compound, case, method, remark, result
F in place of one Mo atom 2.3 Å below the Mo/Si-terminated tetragonal MoSi2(110) surface, F relaxes off the site, BEEF-vdW on rescaled rev-vdW-DF2 geometries, the same calculation in rev-vdW-DF2 missed its lab check on pure metals, "E_sub (F from HF(g) − ½H2(g), Mo to Mo(s)) 4.33 eV; segregation energy E_seg with respect to the same type of site at a depth of 4.6 Å (negative if this site is favoured) -0.39 eV"
Ta(NMe2)5 adsorbed on bare C54-TiSi2(001), "coverage 0.64 per nm², reacted: split into TaC8H24N4 (on Si and Ti) and C2H6N (on Ti), 1 Ta-N bond opened", rev-vdW-DF2, "not checked against measurements; the thin slab distorts; the surface is metastable, as it has a lower form; other products may be lower", reactive adsorption energy E_ads vs. gas-phase adsorbate (more negative = stronger binding) -3.47 eV
magnesium–krypton neutral-atom pair in isolation, "lowest electronic state found, spin-unrestricted", scalar-relativistic r²SCAN, -, net number of unpaired spins at a separation of 0.2 Å 2; net number of unpaired spins at a separation of 0.25 Å 2; net number of unpaired spins at a separation of 0.7 Å 2; net number of unpaired spins at a separation of 0.8 Å 0.00; net number of unpaired spins at a separation of 0.9 Å 0.00; net number of unpaired spins at a separation of 1 Å 0.00
non-crystalline Al2O3 layer over a non-crystalline SiO2 underlayer, mean line of the regular Al atoms inside the amorphous Al2O3 in a stack, PBEsol on HSE06 geometries, one small model of the interface; the frozen core made Al's shifts 12% off in test molecules, atom-to-atom standard deviation σ of the Al 2p chemical shift (initial state) 0.43 eV